{"compound": "alpha-iron", "system": "Mg(Fe)", "method": "RPBE", "local moment on the solute [μB]": -0.1, "change in the total moment from the defect [μB]": -1.9}